DFT results

BeZn<sub>3</sub>Se<sub>2</sub>Te<sub>2</sub> (Pmm2, No. 25) | r2SCAN | longest Te–neighbour distance in the first coordination sphere: 2.608 angstrom
BeZn4SeTe4 (Imm2) | r2SCAN | longest Te–neighbour distance in the first coordination sphere: 2.646 angstrom
BeMg₃SeTeS₂ (#8), +0.8% uniaxial strain along [010] | r2SCAN | longest Te–neighbour distance in the first coordination sphere: 2.791 angstrom | mean transverse strain ε<sub>trans</sub>: -0.259 %
Hg<sub>2</sub>Zn<sub>3</sub>S<sub>2</sub>Te<sub>3</sub> (Imm2, No. 44) | r2SCAN | longest Te–neighbour distance in the first coordination sphere: 2.800 angstrom
Au2HgSiS3Te (Cm), +1.5% biaxial strain in the (001) plane | r2SCAN | longest Te–neighbour distance in the first coordination sphere: 3.005 angstrom | ε<sub>⊥</sub> (normal to the (001) plane): -1.919 %
Rb<sub>2</sub>Li<sub>2</sub>TeSe (Imma, No. 74), uniaxially strained by -1% along [001] | r2SCAN | longest Te–neighbour distance in the first coordination sphere: 2.891 angstrom | mean transverse strain ε<sub>trans</sub>: 0.257 %